antipolar orthorhombic (Pbca) HfO2 doped with 12.5 cat.% Ce, stress-free, one quasi-random Hf28Ce4O64 cell by r2SCAN+rVV10 → volume per cation site 33.90 Å³